Calculated properties

* a-SiO₂ slab with 4.1 surface OH per nm², reaction O-[C3H9Si]* + Ru(EtCp)2 → O-Ru(EtCp)* + [C3H9Si]EtCp (Ru(EtCp)2 = bis(ethylcyclopentadienyl)ruthenium) at a full inhibitor layer of (dimethylamino)trimethylsilane (bound by SiMe3(NMe2) + H* → SiC3H9* + C2H7N; 2.8 per nm²), 1.45 nm² supercell: ωB97M-V//r2SCAN+rVV10 (remark: not checked against measurements; from a constrained structure, not a true saddle; one patch of a glass that a learned potential made; the slab has a lower form) energy of the transition state with respect to the separated reactants 4.21 eV, ΔE‡ (from the adsorbed state) 4.99 eV
* bare (0001) face of ruthenium, reaction SiH2(NEt2)2 → C8H21N2Si* + H* (by C-H scission; SiH2(NEt2)2 = bis(diethylamino)silane) at a full inhibitor layer of (dimethylamino)trimethylsilane (bound by SiMe3(NMe2) → SiC5H14N* + ½ H2; 1.9 per nm²), 1.57 nm² supercell: rev-vdW-DF2//r2SCAN+rVV10 (remark: not checked against measurements; an unconfirmed saddle; the inhibitors move aside, over an unknown barrier) energy of the transition state with respect to the separated reactants 0.43 eV, ΔE‡ (from the adsorbed state) 0.90 eV, transition-state energy difference between the inhibited and uninhibited surfaces (inhibited − uninhibited, each at its best site) 3.47 eV